DFT results

Te1 Zr3 [No. 123]; r2SCAN meta-GGA; 400–700 nm absorption cross section per volume of a sphere in water in the small-particle limit 15 μm²/μm³; 700–1350 nm absorption cross section per volume of a sphere in water in the small-particle limit 4.7 μm²/μm³
SrCaB12 [Fm-3m]; r2SCAN meta-GGA; 400–700 nm absorption cross section per volume of a sphere in water in the small-particle limit 3.1 μm²/μm³; 700–1350 nm absorption cross section per volume of a sphere in water in the small-particle limit 0.03 μm²/μm³
La2PtCu2 [C2/m]; r2SCAN meta-GGA; 400–700 nm absorption cross section per volume of a sphere in water in the small-particle limit 21 μm²/μm³; 700–1350 nm absorption cross section per volume of a sphere in water in the small-particle limit 5.5 μm²/μm³
Sr3Al4Si2 [C2/m]; r2SCAN meta-GGA; 400–700 nm absorption cross section per volume of a sphere in water in the small-particle limit 12 μm²/μm³; 700–1350 nm absorption cross section per volume of a sphere in water in the small-particle limit 6.3 μm²/μm³
Pd3 Sc5 [No. 193]; r2SCAN meta-GGA; 400–700 nm absorption cross section per volume of a sphere in water in the small-particle limit 22 μm²/μm³; 700–1350 nm absorption cross section per volume of a sphere in water in the small-particle limit 5.3 μm²/μm³
CaN2 [I4/mmm]; r2SCAN meta-GGA; 400–700 nm absorption cross section per volume of a sphere in water in the small-particle limit 42 μm²/μm³; 700–1350 nm absorption cross section per volume of a sphere in water in the small-particle limit 4.7 μm²/μm³
Ga1 Nb4 Sb2 [No. 140]; r2SCAN meta-GGA; 400–700 nm absorption cross section per volume of a sphere in water in the small-particle limit 12 μm²/μm³; 700–1350 nm absorption cross section per volume of a sphere in water in the small-particle limit 4.0 μm²/μm³
CaMgAg2Ga2 [P-3m1]; r2SCAN meta-GGA; 400–700 nm absorption cross section per volume of a sphere in water in the small-particle limit 20 μm²/μm³; 700–1350 nm absorption cross section per volume of a sphere in water in the small-particle limit 3.4 μm²/μm³
La1 Mg2 Ni1 Sr1 [No. 123]; r2SCAN meta-GGA; 400–700 nm absorption cross section per volume of a sphere in water in the small-particle limit 21 μm²/μm³; 700–1350 nm absorption cross section per volume of a sphere in water in the small-particle limit 7.5 μm²/μm³
B6 Nb1 Ti2 V2 [No. 65]; r2SCAN meta-GGA; 400–700 nm absorption cross section per volume of a sphere in water in the small-particle limit 12 μm²/μm³; 700–1350 nm absorption cross section per volume of a sphere in water in the small-particle limit 4.8 μm²/μm³
HgBi2 [I4/mmm]; r²SCAN+rVV10; 400–700 nm absorption cross section per volume of a sphere in water in the small-particle limit 20 μm²/μm³; 700–1350 nm absorption cross section per volume of a sphere in water in the small-particle limit 2.8 μm²/μm³
ordered Hf₀.₅Zr₁.₅Cu [No. 123]; r2SCAN meta-GGA; 400–700 nm absorption cross section per volume of a sphere in water in the small-particle limit 18 μm²/μm³; 700–1350 nm absorption cross section per volume of a sphere in water in the small-particle limit 4.7 μm²/μm³
Br8 Cs1 Hf1 Rb2 [No. 10]; r²SCAN+rVV10; 400–700 nm absorption cross section per volume of a sphere in water in the small-particle limit 0.45 μm²/μm³; 700–1350 nm absorption cross section per volume of a sphere in water in the small-particle limit 14 μm²/μm³
Pt5 Rh1 Y6 [No. 71]; r2SCAN meta-GGA; 400–700 nm absorption cross section per volume of a sphere in water in the small-particle limit 30 μm²/μm³; 700–1350 nm absorption cross section per volume of a sphere in water in the small-particle limit 7.2 μm²/μm³
CaAlAs [Cmcm]; r2SCAN meta-GGA; 400–700 nm absorption cross section per volume of a sphere in water in the small-particle limit 6.2 μm²/μm³; 700–1350 nm absorption cross section per volume of a sphere in water in the small-particle limit 1.7 μm²/μm³
Si4 Th1 Y2 [No. 71]; r2SCAN meta-GGA; 400–700 nm absorption cross section per volume of a sphere in water in the small-particle limit 16 μm²/μm³; 700–1350 nm absorption cross section per volume of a sphere in water in the small-particle limit 4.6 μm²/μm³
Cu5 Ga1 [No. 189]; r2SCAN meta-GGA; 400–700 nm absorption cross section per volume of a sphere in water in the small-particle limit 24 μm²/μm³; 700–1350 nm absorption cross section per volume of a sphere in water in the small-particle limit 2.1 μm²/μm³
LuNiB4 [Pbam]; r2SCAN meta-GGA; 400–700 nm absorption cross section per volume of a sphere in water in the small-particle limit 15 μm²/μm³; 700–1350 nm absorption cross section per volume of a sphere in water in the small-particle limit 8.5 μm²/μm³
Co1 In1 Nb1 Ru1 [No. 216]; r2SCAN meta-GGA; 400–700 nm absorption cross section per volume of a sphere in water in the small-particle limit 6.3 μm²/μm³; 700–1350 nm absorption cross section per volume of a sphere in water in the small-particle limit 3.1 μm²/μm³
Ca3La2Ir2 [C2/m]; r2SCAN meta-GGA; 400–700 nm absorption cross section per volume of a sphere in water in the small-particle limit 20 μm²/μm³; 700–1350 nm absorption cross section per volume of a sphere in water in the small-particle limit 7.1 μm²/μm³
In1 Sn1 Ti4 [No. 12]; r2SCAN meta-GGA; 400–700 nm absorption cross section per volume of a sphere in water in the small-particle limit 13 μm²/μm³; 700–1350 nm absorption cross section per volume of a sphere in water in the small-particle limit 4.6 μm²/μm³
Ag1 Au1 Mg3 [No. 12]; r2SCAN meta-GGA; 400–700 nm absorption cross section per volume of a sphere in water in the small-particle limit 11 μm²/μm³; 700–1350 nm absorption cross section per volume of a sphere in water in the small-particle limit 2.6 μm²/μm³
Heusler YPd2Pb [Fm-3m]; r2SCAN meta-GGA; 400–700 nm absorption cross section per volume of a sphere in water in the small-particle limit 24 μm²/μm³; 700–1350 nm absorption cross section per volume of a sphere in water in the small-particle limit 6.0 μm²/μm³
Ca1 Hf1 Pt2 Ti1 [No. 119]; r2SCAN meta-GGA; 400–700 nm absorption cross section per volume of a sphere in water in the small-particle limit 20 μm²/μm³; 700–1350 nm absorption cross section per volume of a sphere in water in the small-particle limit 7.4 μm²/μm³